Simulation summary

| compound | symmetry | system | functional | calculated direct gap E_g,dir [eV] |
|---|---|---|---|---|
| monoclinic Ga5P2As2Sb | C2, monoclinic | (100)-oriented surface, slab thickness = 17.9 Å | HISS | 1.775 |
| monoclinic Li5CuO4 | C2/m, monoclinic | (100)-oriented surface, slab thickness = 6.7 Å | r2SCAN | 1.074 |
| GeHfO3 | R3m | (11-20) surface, 11.5 Å film | sX-LDA | 3.532 |
| orthorhombic magnesium selenite | Pnma, orthorhombic | (100)-oriented surface, slab thickness = 11.8 Å | r2SCAN | 3.788 |